DFT results

When Cu6SiO8 [F-43m] is calculated with MS-B86bl, the net moment is 0.40 μB/atom. We ran SCAN on Cs2MoCl5 [P4/mmm] (remark: not the ground state) and found that its largest spin moment on one atom is 2.546 μB. We ran rVV10 on ordered Hf0.75Zr0.25Se2 [P-3m1] (1 GPa) and found that its theoretical band gap is 0.19 eV. We ran MACE-MPA-0 (machine-learned potential) on Hf2WPt [Fm-3m] and found that its lowest optical phonon at the zone centre (negative if imaginary) is 115.2 cm⁻¹. When AgGaP2Se4S2 [C2] is calculated with DFT-LDA, the mean electron mass is 0.19 m_e. We ran GW (G₀W₀@HSE06) on MgCu2GeSe4 [I-42m] (under uniaxial strain of +3% in the [001] direction) and found that its theoretical band gap is 1.21 eV. We ran LAK on YSi2NbO8 [I-4m2] (remark: doubtful: it includes the strain energy of another functional's geometry) and found that its energy of formation is -3.18 eV/atom. When ordered In0.4Al0.6As [I-4m2] is calculated with HSE, the theoretical band gap is 1.69 eV. When LaPdGe2Si [I4mm] (-2% biaxial strain in the (100) plane) is calculated with r²SCAN, the lattice constant c is 9.557 Å, the density is 7.243 g/cm³, the mean distance to the nearest neighbour is 2.583 Å, the shortest distance from Ge to its first shell of neighbours is 2.480 Å, the longest distance from Ge to its first shell of neighbours is 2.612 Å and the strain normal to the (100) plane is 2.136 %. We ran HSE on ordered CsK1.5Na0.5H2F [C2] and found that its theoretical band gap is 4.21 eV. We ran GGA-PBEsol on MgCd2Zn2S5 [Imm2] (-0.5% biaxial strain in the (001) plane) and found that its energy relative to the unstrained cell is 0.221 meV/atom and its mean in-plane stress, positive in tension is -0.324 GPa. When ordered Zn0.5Mg0.5 [R-3m] is calculated with BEEF-vdW, the resistivity times mean free path, ρλ (along c) is 8.576 10⁻¹⁶ Ω m².